Compound & Symmetry & System & Method & Result \\
\hline
Cd14SnSe16 & Cm & - & r²SCAN+rVV10 & density 5.57 g/cm³; energy above competing phases 32 meV/atom; cohesive energy 2.77 eV/atom \\
LaNiGe$_3$ & #107 & - & r2SCAN & bulk modulus 99 GPa \\
K$_3$Bi$_2$(PO$_4$)$_3$ & #15 & - & HSE06 & calculated band gap 5.3 eV \\
MnPt$_4$ & #10 & - & r2SCAN & largest atomic moment 4.10 μB; magnetisation 0.00 T; size of the spin polarisation at Fermi level 0.00 %; lead of parallel spins over the best other order -107 meV per magnetic atom \\
Hg3(BF4)2F4 & C2/c & - & HSE06+D3 & volume 15 Å³/atom \\
AgNb$_3$S$_6$ & #193 & (0001) surface plane, alternative termination & r2SCAN & surface energy 0.4 J/m2 \\
Ba$_2$PtO$_3$ & #71 & - & HSE06 & calculated least direct gap 1.87 eV; calculated band gap with spin-orbit coupling 1.71 eV; density 8.19 g/cm³; energy above competing phases -42 meV/atom \\
As$_4$S$_3$ & #198 & - & HSE06 & calculated band gap 2.9 eV \\
Li7CuF8 & Fm-3m & - & r2SCAN & bulk modulus 78 GPa \\
TiPt$_6$Sn & #123 & - & r2SCAN & bulk modulus 236 GPa \\
NiRhAl$_2$ & #225 & (211) surface plane, spin-paired calculation & r²SCAN+rVV10 & work function 4.5 eV \\
Li$_5$Ga$_{11}$Sb$_6$SiSe$_9$S$_3$ & #1 & - & r²SCAN+rVV10 & volume 25 Å³/atom \\